| Formula | Space group | System | Theory | Remark | Result |
|---|---|---|---|---|---|
| TaPt | P4/mmm | - | r2SCAN meta-GGA | - | electronic density of states near the Fermi level (within about 0.2 eV) 0.500 states/eV per atom; average Fermi velocity 6.928 10⁵ m/s |
| Ti2MnPt2PdAl2 | P-4m2 | - | optB88-vdW | - | electronic density of states near the Fermi level (within about 0.4 eV) 0.546 states/eV per atom |
| Mo₃N₂ | C2/c | neutral Mo vacancy (V_Mo), Mo-rich environment, 30 atoms per supercell | SevenNet-0 (machine-learned potential) | doubtful: it relaxed to a cell whose proportions differ from the given one's by over 8% | formation energy E_f 0.30 eV |
| platinum | - | (101̄0)-oriented film, ~10 Å thick, outermost Pt replaced by Rh | mBEEF | - | electronic density of states near the Fermi level (within about 0.2 eV) 1.531 states/eV per atom |